Calculated properties

Within RPBE on rescaled r2SCAN geometries, one B atom captured by the C monovacancy in hexagonal vanadium aluminium carbide [P63/mmc, no. 194] (B next to 6 V) (remark: not checked against measurements) is found to have a binding energy of interstitial B to the vacancy (positive if they attract, without zero-point energy) of 3.45 eV and a binding energy of interstitial B to the vacancy (positive if they attract, with zero-point energy from r2SCAN) of 3.41 eV. Within PBEsol on rescaled r2SCAN geometries, one B atom captured by the Ta monovacancy in hexagonal tantalum(III) nitride [P-62m, no. 189] (the lowest of the inequivalent Ta sites, B next to 2 N) (remark: not checked against measurements; includes the vacancy's move to another kind of site) is found to have a binding energy of interstitial B to the vacancy (positive if they attract, without zero-point energy) of 2.66 eV and a binding energy of interstitial B to the vacancy (positive if they attract, with zero-point energy from r2SCAN) of 2.68 eV. B trapped at a vacancy of C in ZrC [Fm-3m] (B next to 6 Zr) was studied in r2SCAN+rVV10 on rescaled r2SCAN geometries (remark: not checked against measurements), where its binding energy of interstitial B to the vacancy (positive if they attract, without zero-point energy) equals 2.49 eV and its binding energy of interstitial B to the vacancy (positive if they attract, with zero-point energy from r2SCAN) equals 2.51 eV. One B atom captured by the Mo monovacancy in cubic trimolybdenum silicide [Pm-3n, no. 223] (B next to 2 Si and 6 Mo) was studied in RPBE on rescaled r2SCAN geometries (remark: not checked against measurements), where its binding energy of interstitial B to the vacancy (positive if they attract, without zero-point energy) equals 3.07 eV and its binding energy of interstitial B to the vacancy (positive if they attract, with zero-point energy from r2SCAN) equals 3.12 eV.